When PuNp2U3N6 in C2/m is calculated with r²SCAN, the volume is 15 Å³ per atom.
When Ga4AuPd3Ca2 in P-4m2 is calculated with r²SCAN, the width of hyperbolic range is 0.00 eV and the mean interband ε2 from 800 to 2500 nm is 44.
We ran r²SCAN on InNi2Hf2Sb in I-42d and found that its electrons per atom (filled shells, Hf 5d) is 3.1, its band centre from the valence band top (filled shells, Hf 5d) is -2.19 eV, its electrons per atom (filled shells, Ni 3d) is 8.8, its band centre from the valence band top (filled shells, Ni 3d) is -2.17 eV, its electrons per atom (filled shells, In 5s) is 1.2 and its band centre from the valence band top (filled shells, In 5s) is -6.03 eV.
We ran r²SCAN+rVV10 on C10H15ClN4O4 in P21 and found that its nearest neighbours (H–O) is 0.99 Å, its nearest neighbours (C–H) is 1.08 Å, its nearest neighbours (O–N) is 1.24 Å, its nearest neighbours (C–N) is 1.33 Å, its nearest neighbours (C–O) is 1.41 Å and its nearest neighbours (C–Cl) is 1.81 Å.